When Cu on Ga's site in CuAu-ordered GaAlAs2 [P-4m2] (an ordered alloy) is calculated with DD-RSH-CAM, the minimum Cu–As interatomic distance in charge state 0 is 2.43 Å, the magnitude of the Cu displacement from its lattice site for defect charge 0 is 0.05 Å, the minimum Cu–As interatomic distance in charge state -1 is 2.44 Å, the magnitude of the Cu displacement from its lattice site for defect charge -1 is 0.01 Å, the minimum Cu–As interatomic distance in charge state -2 is 2.40 Å and the magnitude of the Cu displacement from its lattice site for defect charge -2 is 0.01 Å.
When Cu on Ga's site in zinc-blende GaAs [F-43m] is calculated with DD-RSH-CAM, the minimum Cu–As interatomic distance in charge state 0 is 2.35 Å, the magnitude of the Cu displacement from its lattice site for defect charge 0 is 0.03 Å, the minimum Cu–As interatomic distance in charge state -1 is 2.37 Å, the magnitude of the Cu displacement from its lattice site for defect charge -1 is 0.02 Å, the minimum Cu–As interatomic distance in charge state -2 is 2.36 Å and the magnitude of the Cu displacement from its lattice site for defect charge -2 is 0.03 Å.
When Cu incorporated on the In sublattice (Cu_In) in cubic ordered In0.75Al0.25As [P-43m] (atomically ordered alloy) is calculated with r2SCAN+rVV10, the minimum Cu–As interatomic distance in charge state 0 is 2.38 Å, the magnitude of the Cu displacement from its lattice site for defect charge 0 is 0.05 Å, the minimum Cu–As interatomic distance in charge state -1 is 2.40 Å, the magnitude of the Cu displacement from its lattice site for defect charge -1 is 0.01 Å, the minimum Cu–As interatomic distance in charge state -2 is 2.38 Å and the magnitude of the Cu displacement from its lattice site for defect charge -2 is 0.01 Å.
When Cu incorporated on the In sublattice (Cu_In) in zinc-blende InAs is calculated with r2SCAN+rVV10, the minimum Cu–As interatomic distance in charge state -1 is 2.33 Å and the magnitude of the Cu displacement from its lattice site for defect charge -1 is 0.12 Å.